Simulation summary

## amorphous InGaZnO4 of low density (5.53 g/cm³), O atom (neighbours Ga at 1.83 Å (which has 4 O), Zn at 1.93 Å (4 O), Zn at 1.95 Å (4 O); H at 2.14 Å; 2.14 Å from the defect) at interstitial H (charge 0; as H on metal; nearest metals Zn at 1.8 Å, In at 2.4 Å, Zn at 2.5 Å, In at 2.9 Å and Ga at 3.2 Å)
HSE06 on r²SCAN geometries results
remark: a learned potential made the glass; this form is never the stable one in HSE06
N_s↑ − N_s↓ in the atom's PAW sphere: 0.010 electrons
p-projected spin density integrated over the atomic PAW sphere: 0.165 electrons

## AlIr (Pm-3m, cubic), substitutional Zr on the Ir sublattice at an anti-phase boundary on (110), 1/2[1-11] shift, after a sideways translation away from the ideal geometry
PBEsol on r²SCAN geometries results
remark: not checked against measurements; this method finds another magnetic state
ΔE_seg (site adjacent to the fault plane, nearest position, negative = segregation favored): -1.596 eV

## ferroelectric LiO3Ta (R3c, rhombohedral), F-on-O substitution
DD-RSH-CAM results
remark: a further charge may be stable; this method missed its lab check
maximum stable charge state, q_max: 1 e
lowest stable charge state q: 0.00 e

## dried amorphous SiO2, with strained, exposed Si and 1.4 free OH per nm², C atom (in C5H9O2; bonded to 2 O and C) of reacted tBuCOOH (split into C5H9O2 (on Si) and H (on O)), coverage 0.69 per nm²
HSE06 ΔSCF on r²SCAN+rVV10 geometries results
remark: not checked against measurements; one small patch, and a learned potential made the glass; the surface is metastable, as it has a lower form; other products may be lower; less sure, as electrons probably drifted into a level that the hole pulls down
core-level C 1s binding-energy shift (relative to C bonded to 2 O and C in gaseous tBuCOOH): 0.20 eV

## rutile TiO2 with 2 Al for Ti and 1 O vacancy in 8 formula units, lowest arrangement found, (001) film at +1% biaxial strain, space group Cm, the ideal rutile cell's axes a ≤ b
DFT-LDA results
remark: not checked against measurements; undoped rutile TiO2 comes out much too soft; includes local shifts around the defects
mean polar displacement Δ_Ti along a: 0.038 angstrom
mean polar off-centring of titanium along the b axis: 0.038 angstrom
avg. Ti polar shift ∥ c: 0.040 angstrom
formal-charge ionic polarization: 12.5 μC/cm2

## diamond cubic Si (Fd-3m), B on Si's site next to a vacancy of Si, charge 0, spin 1/2, about Cs symmetry, nucleus: Si with 4 Si at 2.36 Å, 5.9 Å from the atom with the most spin, mean of 2 alike
HSE results
remark: the isotropic part lacks core polarization
A_iso(²⁹Si): -11.9 MHz
A_dip(²⁹Si) (A∥ = A_iso + 2A_dip): -2.03 MHz

## Ta2C (P-3m1), Si migration by the interstitial mechanism
HSE06 on r²SCAN geometries results
remark: not checked against measurements
upper bound on the migration barrier for three-dimensional diffusion: 3.49 eV

## gas-phase reaction Si(CH3)3(N(CH3)2) + Si(OCH3)(OSiH3)3 → Si(CH3)3(OCH3) + Si(OSiH3)3(N(CH3)2), second reactant: a molecular model of a methoxy group; surface modeled: silica
PW6B95-D3(BJ)//ωB97X-D3(BJ) results
remark: not checked against measurements
reaction enthalpy ΔH_r (298 K): -7.1 kJ/mol

## (0001) face of beta-Si3N4 carrying 6.0 NH2 sites and 6.0 NH sites per nm², band of the bend of NH bonded to two Si (the higher in wavenumber of 2 such; one mode per cell) at the reacting site before the step N-H* + SiMe3Cl → N-SiMe2Cl* + CH4, cell area 1.5 nm²
r²SCAN+rVV10 results
remark: not checked against measurements
integrated IR absorption intensity per cell, polarised along the surface normal: 9.2 km/mol

## clean (100) surface of TiN, surface Ti atom (bonded to 5 N, and to Cl of the adsorbate; level with the adsorbate-free surface's top heavy atom; one of 5 alike) beside the adsorbed product of the step MoCl5 → MoCl4* + Cl*, adsorbed at a surface density of 0.86 × 10¹⁴ per cm²
RPBE ΔSCF on r²SCAN+rVV10 geometries results
remark: its lab check passed, but had no case like this; its calibration, in a metal, may not carry over; the product may have lower forms
E_B(Ti 2p3/2) (E_F = 0, calibrated to one experimental line): 454.80 eV

## interstitial F at the asymmetric 70° grain boundary (10 -6 -4 1)/(8 -6 -2 -9) in hcp Ru, site ranked 3 of 79 from the most stable by a learned potential, 0.99 solute atoms per nm²
r²SCAN results
remark: not checked against measurements
E_seg relative to the most stable site in bulk Ru (negative if bound): -2.83 eV

## w-Al0.75Sc0.25N with Be at 12.5% of the metal sites and charge-balancing vacancies at 4.17% of the N sites, 0 GPa, Al30Sc12Be6N46 quasirandom supercell, single configuration
r²SCAN+rVV10 results
mean Born effective charge of aluminum at right angles to the c axis: 2.58 e
Z*_33(Al), mean, with axis 3 along c: 2.68 e
mean Born effective charge of beryllium at right angles to the c axis: 1.78 e
Z*_33(Be), mean, with axis 3 along c: 1.70 e
mean Born effective charge of scandium at right angles to the c axis: 3.00 e
Z*_33(Sc), mean, with axis 3 along c: 3.31 e